Simulation summary

[PBEsol+D3(BJ)] Al2TeSe, sheet: valence band maximum below the vacuum level = 5.57 eV
[HSE06@PBE] HfZrSiGeTe8, free-standing 2D crystal: valence band maximum below the vacuum level = 5.01 eV
[r2SCAN] Bi2Te3, free-standing 2D crystal: valence band maximum below the vacuum level = 5.68 eV
[HSE06@PBE] Re3Te2Se2Br, free-standing 2D crystal, isotropic in-plane strain of +1.5%: valence band maximum below the vacuum level = 6.38 eV
[PBEsol] SnGeO4, free-standing 2D crystal: valence band maximum below the vacuum level = 8.47 eV
[PBE] Bi2Se3, free-standing 2D crystal: valence band maximum below the vacuum level = 5.97 eV
[HSE06@PBE] BiSbSeTe2, free-standing 2D crystal, uniaxial strain εxx = +1.5%, x ∥ shortest lattice vector: valence band maximum below the vacuum level = 5.39 eV
[PBEsol] PdTe2, free-standing 2D crystal: valence band maximum below the vacuum level = 5.19 eV
[LDA] SnSb2Se2Te2, free-standing 2D crystal, uniaxial strain εxx = +1.6%, x ∥ shortest lattice vector (remark: doubtful): valence band maximum below the vacuum level = 4.82 eV
[PBEsol] Hf3ZrSe7Te, free-standing 2D crystal, isotropic in-plane strain of +2.4%: valence band maximum below the vacuum level = 5.24 eV
[HSE06@PBE] As2Se3, sheet: valence band maximum below the vacuum level = 5.59 eV
[HSE06@PBE] Bi2Te2Se, free-standing 2D crystal (remark: doubtful): valence band maximum below the vacuum level = 5.70 eV
[HSE06] CdF2, sheet: valence band maximum below the vacuum level = 10.33 eV
[PBEsol] Hf3Zr2S10, free-standing 2D crystal, uniaxial strain εxx = +1.5%, x ∥ shortest lattice vector: valence band maximum below the vacuum level = 6.32 eV
[r2SCAN] PbZrBr6, free-standing 2D crystal, isotropic in-plane strain of -3%: valence band maximum below the vacuum level = 7.17 eV
[HSE06] IrNbS4, free-standing 2D crystal: valence band maximum below the vacuum level = 5.69 eV
[PBEsol+D3+SOC] InSbTe3, free-standing 2D crystal, isotropic in-plane strain of -1.5% (remark: doubtful): valence band maximum below the vacuum level = 4.60 eV
[PBEsol] TlI, sheet, +4.5% biaxial strain in its plane: valence band maximum below the vacuum level = 5.50 eV
[HSE06] HfTiAs2Br2, sheet (remark: doubtful): valence band maximum below the vacuum level = 5.56 eV
[PBEsol] TlGaSSe, free-standing 2D crystal (remark: doubtful): valence band maximum below the vacuum level = 5.61 eV
[PBEsol] P, free-standing 2D crystal, uniaxial strain εxx = -0.8%, x ∥ shortest lattice vector: valence band maximum below the vacuum level = 4.96 eV
[r²SCAN+D3(BJ)] Sb2Se3, free-standing 2D crystal: valence band maximum below the vacuum level = 5.54 eV
[LDA] GeSb2Te4, free-standing 2D crystal, uniaxial strain εxx = +4%, x ∥ shortest lattice vector (remark: doubtful): valence band maximum below the vacuum level = 4.90 eV
[r2SCAN] W2Se3Te, free-standing 2D crystal (remark: doubtful): valence band maximum below the vacuum level = 5.37 eV
[PBEsol] Zr2N2ClBr, sheet (remark: doubtful): valence band maximum below the vacuum level = 6.32 eV
[PBEsol] CrCl3, free-standing 2D crystal, isotropic in-plane strain of +3%: valence band maximum below the vacuum level = 6.54 eV
[SCAN] BiSbS3, sheet, +3% biaxial strain in its plane (remark: doubtful): valence band maximum below the vacuum level = 6.43 eV
[HSEsol] InAlO3, free-standing 2D crystal, in the GaAlO3 lattice (remark: doubtful): valence band maximum below the vacuum level = 9.77 eV
[PBE] HgSnS2, free-standing 2D crystal (remark: doubtful): valence band maximum below the vacuum level = 5.42 eV
[LDA] SnGeSeTe, free-standing 2D crystal, uniaxially strained in-plane by +1.6%, normal to a shortest lattice vector, remaining dimensions unchanged (remark: doubtful): valence band maximum below the vacuum level = 4.26 eV
[PBEsol] WMoS4, free-standing 2D crystal, isotropic in-plane strain of +1.5%: valence band maximum below the vacuum level = 5.81 eV
[LDA] PtAsF, free-standing 2D crystal (remark: doubtful): valence band maximum below the vacuum level = 6.38 eV